DFT results

According to PET-MAD-S 1.6 (machine-learned potential), CsTi2CP in P4mm has a formation energy of -0.56 eV per atom. According to r2SCAN meta-GGA, WMoGe2Si2 in Amm2 (remark: doubtful: it includes the strain energy of another functional's geometry) has a formation energy of -0.17 eV per atom. According to revPBE, ZrTa5C6 in P-3m1 (remark: doubtful: it includes the strain energy of another functional's geometry) has a formation energy of -0.71 eV per atom. According to GGA-PBE, ZnSc2Se2Te2 in C2 has a formation energy of -0.99 eV per atom. According to GGA-PBE, Cu2HgSnS4 in Pmn21 has a formation energy of -0.30 eV per atom. According to GGA-PBEsol, Au3Sb in Pmmn has a formation energy of 0.04 eV per atom. According to LAK, TaSiC2 in P3m1 (remark: doubtful: it includes the strain energy of another functional's geometry) has a formation energy of -0.11 eV per atom. At the PET-OMAD-S (machine-learned potential) level, Ge5Si7 in Pmm2 shows a formation energy of 0.01 eV per atom. According to GGA-PBE, Au5Cu in R32 has a formation energy of 0.00 eV per atom. According to GGA-PBEsol, TiN2S6 in Fdd2 has a formation energy of -0.02 eV per atom. At the GGA-PBEsol level, TaW2CN2 in P-6m2 shows a formation energy of -0.69 eV per atom. According to PBE+U, Gd2Ru3Ge5 in Ibam has a formation energy of -0.61 eV per atom. At the DFT-LDA level, Y2Ag2MgSn in P3m1 shows a formation energy of -0.41 eV per atom. At the GGA-PBEsol level, Cd3S2Se in I4/mmm shows a formation energy of -0.52 eV per atom. According to MACE-MPA-0 (machine-learned potential), ordered PbSe0.5Te0.5 in P3m1 has a formation energy of -0.38 eV per atom. According to rev-vdW-DF2, SiC in Imm2 has a formation energy of 0.46 eV per atom. Experiment gives SiC (phase not stated) a formation enthalpy of -65.3 kJ/mol, or -0.338 eV/atom (298 K).